{"compound": "monoclinic Mg2SiAl2", "space_group": "P2/m", "method": "PBEsol", "formation energy per atom [eV per atom]": 0.05}
{"compound": "Zr2SiGe", "space_group": "Pmc21", "system": "1 + 1 superlattice", "method": "PET-MAD-S 1.6 (machine-learned potential)", "Debye temperature from elastic constants [K]": 431.8}
{"compound": "tetragonal titanium(IV) oxide", "space_group": "I41/amd", "method": "r2SCAN", "ρ [g/cm3]": 1.816, "average nearest-neighbour interatomic distance [Å]": 1.810, "lattice parameter a [Å]": 5.913, "lattice constant c [Å]": 8.355, "average bond length from Ti to its 4 closest atoms [Å]": 1.810, "measured": "a = 5.36, c = 9.53 Å (anatase, nonstandard C-centred cell, Z = 8, X-ray diffraction); TiO2 (rutile, P42/mnm): density 4260 kg/m³, or 4.26 g/cm³ (298 K)"}
{"compound": "monoclinic In2Ga2P2AsSb", "space_group": "C2", "system": "3:3 superlattice", "method": "LDA", "remark": "doubtful: it includes the strain energy of another functional's geometry", "formation energy per atom [eV per atom]": -0.20}
{"compound": "orthorhombic NbRuO4", "space_group": "Pmn21", "system": "2:2 superlattice", "method": "SCAN", "DOS near EF (about ±0.4 eV) [states/eV per atom]": 0.367}
{"compound": "trigonal Mg2ZnAs2", "space_group": "P3m1", "method": "WC", "formation energy per atom [eV per atom]": -0.48}
{"compound": "rhombohedral TaRhCuPt3", "space_group": "R3m", "method": "r2SCAN", "formation energy per atom [eV per atom]": -0.25}
{"compound": "monoclinic La4Se3S3", "space_group": "Pm", "system": "1:1 superlattice", "method": "QSGW", "computed bandgap energy [eV]": 1.97}
{"compound": "ScCu4Sn", "space_group": "F-43m", "method": "rMS-RPBEl", "DOS near EF (about ±0.4 eV) [states/eV per atom]": 0.564}
{"compound": "tetragonal LaYCd6", "space_group": "P4/mmm", "system": "1:1 superlattice", "method": "PBEsol", "formation energy per atom [eV per atom]": -0.31}
{"compound": "trigonal LiLaCu2P2", "space_group": "P-3m1", "method": "HSE06", "computed bandgap energy [eV]": 0.00}
{"compound": "Ba4Pt2CuAu", "space_group": "R3m", "system": "1 + 1 superlattice", "method": "r2SCAN", "DOS near EF (about ±0.4 eV) [states/eV per atom]": 0.671}
{"compound": "rhombohedral Rh2PtTi4", "space_group": "R-3m", "method": "MS2", "DOS near EF (about ±0.4 eV) [states/eV per atom]": 1.109}
{"compound": "SnAsSe3", "system": "sheet", "method": "rev-vdW-DF2", "workfunction [eV]": 5.35}
{"compound": "ZrRu2SiGe", "space_group": "Pmmn", "system": "2 + 2 superlattice", "method": "HSE06", "computed bandgap energy [eV]": 0.00}
{"compound": "tantalum disulphide", "system": "ultrathin sheet, parallel-stacked bilayer, S on top of S", "method": "LDA", "computed bandgap energy [eV]": 0.00}
{"compound": "Rb2AlGaS4", "space_group": "Pm", "system": "2 + 2 superlattice", "method": "HSE06", "average bond length from Al to its 4 closest atoms [Å]": 2.252, "average bond length from Ga to its 4 closest atoms [Å]": 2.284}
{"compound": "Ir2TeSeF2", "space_group": "P3m1", "system": "1 + 1 superlattice", "method": "mTASK", "electron band mass [mₑ]": 1.15}
{"compound": "CoPdSi2", "space_group": "P21", "method": "PET-OMat-S (machine-learned potential)", "formation energy per atom [eV per atom]": -0.41}
{"compound": "KO", "space_group": "Cmce", "method": "HSE06", "strong optical absorption onset E_onset at 10 μm⁻¹ [eV]": 4.968, "power reflection coefficient at 589 nm [%]": 4.953, "RI at 589 nm": 1.573, "extinction coefficient κ (λ = 589 nm)": 0.000, "RI at 193 nm": 1.676, "extinction coefficient κ (λ = 193 nm)": 0.129}
{"compound": "orthorhombic CuIrAl10", "space_group": "Pmmm", "system": "2:2 superlattice", "method": "r2SCAN", "cell volume per atom [Å^3/atom]": 15.1}
{"compound": "cubic W6SnPb", "space_group": "Pm-3", "system": "1:1 superlattice", "method": "AM05", "cell volume per atom [Å^3/atom]": 16.5}
{"compound": "tetragonal ScPtPdZn", "space_group": "I-4m2", "method": "PBEsol", "cell volume per atom [Å^3/atom]": 15.3}
{"compound": "ScWFe", "space_group": "Imma", "method": "SevenNet-0 (machine-learned potential)", "formation energy per atom [eV per atom]": -0.15}